Computed values

Task: estimate the r2SCAN result for a (11-20)-oriented surface of AgAuSr (space group P-6m2, no. 187) (4.7 Å thick film).
Answer: ⟨d_NN⟩ 2.903 angstrom, geometric slab thickness excluding atomic radii 2.928 angstrom and min. internuclear distance 2.790 angstrom

Task: estimate the r2SCAN result for a (11-20)-oriented surface of PtYP (space group P-6m2, no. 187) (10.2 Å thick film).
Answer: ⟨d_NN⟩ 2.541 angstrom, geometric slab thickness excluding atomic radii 8.465 angstrom and min. internuclear distance 2.316 angstrom

Task: estimate the HSE06 result for the (11-20) surface of KScSe2 (space group R3m) (17.7 Å film).
Answer: ⟨d_NN⟩ 2.796 angstrom, geometric slab thickness excluding atomic radii 16.99 angstrom and min. internuclear distance 2.542 angstrom

Task: estimate the PBEsol result for a (010) film of YBa2S3 (approximately 13 Å thick, indexed in the ordered unit cell, with Te on the outermost S sites).
Answer: ⟨d_NN⟩ 2.845 angstrom, out-of-plane distance between the outermost atoms 11.77 angstrom and substituent–host NN distance in the slab 2.875 angstrom

Q: What does PBEsol give for the (100) surface of FrLiHgSe2 (space group I-4m2) (8.8 Å film)?
A: The ⟨d_NN⟩ is 2.767 angstrom, the geometric slab thickness excluding atomic radii is 8.715 angstrom and the min. internuclear distance is 2.425 angstrom.

Task: estimate the r2SCAN+D3(BJ) result for a sheet of Nb3Se2 (space group I4/mmm, no. 139) (2-layer).
Answer: ⟨d_NN⟩ 2.706 angstrom, out-of-plane distance between the outermost atoms 13.99 angstrom and average interlayer spacing 8.434 angstrom

Q: What does r2SCAN give for a (11-20)-oriented surface of NiRuWSi3 (space group R3m, no. 160) (3.9 Å thick film)?
A: The ⟨d_NN⟩ is 2.293 angstrom, the geometric slab thickness excluding atomic radii is 2.074 angstrom and the min. internuclear distance is 2.222 angstrom.

Q: What does HSE06 give for the (100) surface of Na2CdTiO4 (space group I-4) (10.2 Å film)?
A: The ⟨d_NN⟩ is 1.952 angstrom, the geometric slab thickness excluding atomic radii is 9.406 angstrom and the min. internuclear distance is 1.726 angstrom.

Task: estimate the r2SCAN result for the (101) surface of Zr5Ti4Ir4 (space group I4/m) (11.9 Å film).
Answer: ⟨d_NN⟩ 2.579 angstrom, geometric slab thickness excluding atomic radii 10.74 angstrom and min. internuclear distance 2.433 angstrom

Task: estimate the r2SCAN result for a (110)-oriented surface of NaCl-type GaTe (10.2 Å thick film).
Answer: ⟨d_NN⟩ 2.841 angstrom, geometric slab thickness excluding atomic radii 8.474 angstrom and min. internuclear distance 2.793 angstrom

Q: What does r2SCAN give for a (110)-oriented surface of RuTaLiSi (space group F-43m, no. 216) (14.8 Å thick film)?
A: The ⟨d_NN⟩ is 2.546 angstrom, the geometric slab thickness excluding atomic radii is 15.02 angstrom and the min. internuclear distance is 2.446 angstrom.

Task: estimate the r2SCAN result for the (111) surface of Ti3Ga (space group Pm-3m) (13.7 Å film).
Answer: ⟨d_NN⟩ 2.780 angstrom, geometric slab thickness excluding atomic radii 11.64 angstrom and min. internuclear distance 2.757 angstrom

Q: What does r2SCAN give for a (110)-oriented surface of Pd5Sc4Ca (space group P4/mmm, no. 123) (7.0 Å thick film)?
A: The ⟨d_NN⟩ is 2.752 angstrom, the geometric slab thickness excluding atomic radii is 5.290 angstrom and the min. internuclear distance is 2.615 angstrom.

Task: estimate the r2SCAN result for a (110)-oriented surface of Au4PtSc5 (space group P4/mmm, no. 123) (9.4 Å thick film).
Answer: ⟨d_NN⟩ 2.791 angstrom, geometric slab thickness excluding atomic radii 7.449 angstrom and min. internuclear distance 2.656 angstrom

Task: estimate the HSE06 result for a (10-11)-oriented surface of CaO (space group P63/mmc, no. 194) (8.3 Å thick film).
Answer: ⟨d_NN⟩ 2.210 angstrom, geometric slab thickness excluding atomic radii 7.197 angstrom and min. internuclear distance 2.144 angstrom

Q: What does r2SCAN give for a (010)-oriented surface of CoMgAs (space group Pnma, no. 62) (5.9 Å thick film)?
A: The ⟨d_NN⟩ is 2.424 angstrom, the geometric slab thickness excluding atomic radii is 4.405 angstrom and the min. internuclear distance is 2.240 angstrom.

Task: estimate the HSE06+D3 result for a sheet of Bi2MgF12 (space group P-1, no. 2) (2-layer).
Answer: ⟨d_NN⟩ 1.976 angstrom, out-of-plane distance between the outermost atoms 16.12 angstrom and average interlayer spacing 8.556 angstrom

Q: What does r2SCAN+D3(BJ) give for a sheet of ReW2S4Se2 (space group Cm, no. 8) (2-layer)?
A: The ⟨d_NN⟩ is 2.418 angstrom, the out-of-plane distance between the outermost atoms is 9.565 angstrom and the average interlayer spacing is 6.287 angstrom.

Task: estimate the r2SCAN result for a (010)-oriented surface of CuSc3 (space group Immm, no. 71) (7.1 Å thick film).
Answer: ⟨d_NN⟩ 2.712 angstrom, geometric slab thickness excluding atomic radii 5.217 angstrom and min. internuclear distance 2.657 angstrom

Task: estimate the r2SCAN result for the (100) surface of Y2RuF2 (space group I4/mmm) (12.2 Å film).
Answer: ⟨d_NN⟩ 2.410 angstrom, geometric slab thickness excluding atomic radii 11.99 angstrom and min. internuclear distance 2.179 angstrom

Task: estimate the r2SCAN result for a (100)-oriented surface of VTaSi (space group P4/nmm, no. 129) (15.8 Å thick film).
Answer: ⟨d_NN⟩ 2.527 angstrom, geometric slab thickness excluding atomic radii 14.37 angstrom and min. internuclear distance 2.472 angstrom

Task: estimate the HSE06 result for the (100) surface of tetragonal BaO2 (space group I4/mmm) (9.4 Å film).
Answer: ⟨d_NN⟩ 1.865 angstrom, geometric slab thickness excluding atomic radii 7.456 angstrom and min. internuclear distance 1.464 angstrom

Q: What does r2SCAN give for a (110)-oriented surface of Au4Lu (space group I4/m, no. 87) (14.1 Å thick film)?
A: The ⟨d_NN⟩ is 2.899 angstrom, the geometric slab thickness excluding atomic radii is 13.07 angstrom and the min. internuclear distance is 2.860 angstrom.

Task: estimate the PBEsol result for a (010)-oriented surface of GaNi3Mn (space group C2/c, no. 15) (12.9 Å thick film).
Answer: ⟨d_NN⟩ 2.446 angstrom, geometric slab thickness excluding atomic radii 11.45 angstrom and min. internuclear distance 2.404 angstrom